rhombohedral SnCoCl6 [#148] | DFT (PBEsol) | magnetic moment: 0.38 μ_B/atom
hexagonal Pd3Nb [#194] | BLYP | density of states within about 0.2 eV of the Fermi energy: 0.571 states/eV per atom
monoclinic bismuth oxysulfide [#15] | DFT (PBEsol) | low-frequency dielectric constant: 70.3
monoclinic tetracyanoethylene [#14], at 1.5 GPa | HSE06+D3(BJ) | theoretical lowest direct bandgap: 3.015 eV